DFT results

Q: What does HSE06 give for a neutral Rh vacancy in tetragonal Ge2Ni2PdRh (space group P4mm) (24-atom cell, from the pure elements) (remark: doubtful: it includes the strain energy of another functional's geometry)?
A: The E_f is 1.54 eV.

Q: What does r²SCAN+rVV10 give for a neutral B vacancy (site 2 of 2) in orthorhombic B6CaCr2 (space group Immm) (27-atom cell, from the pure elements) (remark: doubtful: it includes the strain energy of another functional's geometry)?
A: The E_f is 2.51 eV.

Q: What does r2SCAN give for a neutral La vacancy in tetragonal Ge4La2RhRu3 (space group P-4m2) (30-atom cell, from the pure elements)?
A: The E_f is 4.73 eV.

Q: What does r2SCAN give for a neutral C-on-N antisite in orthorhombic CNTa2 (space group Cmc21) (32-atom cell, from the pure elements)?
A: The E_f is 2.18 eV.

Q: What does MACE-MPA-0+D3(BJ) (machine-learned potential) give for a neutral Sb vacancy (3-fold site) in BiSbSTe2 (space group P1) (30-atom cell, from the pure elements)?
A: The E_f is 1.28 eV.

Task: estimate the LDA result for a neutral S-on-Se antisite (site 1 of 3) in Sc4SSe5 (space group C2/m) (30-atom cell, from the pure elements) (remark: doubtful: it includes the strain energy of another functional's geometry).
Answer: E_f -0.39 eV

Task: estimate the SevenNet-0+D3(BJ) (machine-learned potential) result for a neutral Ga vacancy (site 1 of 2) in ScInGaN3 (space group P3m1) (36-atom cell, from the pure elements).
Answer: E_f 6.96 eV

Q: What does PET-OMat-S (machine-learned potential) give for a neutral Al-on-Au antisite in HfAuAl (space group F-43m) (48-atom cell, from the pure elements)?
A: The E_f is 2.03 eV.